First-principles data

According to r2SCAN on HSE06 geometries, the S_N–Li_Ga pair in wurtzite GaN (charge +1, spin 1, about Cs symmetry, nucleus: Ga with 4 N at 1.93 to 1.94 Å, 1.94 Å from the atom with the most spin, mean of 4 alike) has a ⁶⁹Ga nuclear quadrupole coupling eQV_zz/h of 10.3 MHz and a Voronoi spin population of the atom of -0.008 electrons.